DFT results

* sigma-5 (310)[001] symmetric tilt grain boundary in fcc Cu with S impurity, 1 solute atom per 0.81 nm²: RPBE (remark: only its sign in r2SCAN was checked against measurements) effect of solute on work of separation, per solute atom, Rice-Wang (positive = cohesion-enhancing, negative = embrittling), ground-state solute site on either fracture surface -1.55 eV
* H at the coincidence interface of Ru(0001) with β-Si3N4(0001), one solute atom per 1.58 nm², matched at 25:3 surface cells, rotated by 30°, Si3N4 strained by 2.6% and 2.6%: PBEsol (remark: the same calculation in r2SCAN missed its lab check; an idealized interface, with no sites tried inside the Si3N4) Rice-Wang change in work of separation per solute atom, solute on the Ru fracture surface (negative if embrittling) -0.27 eV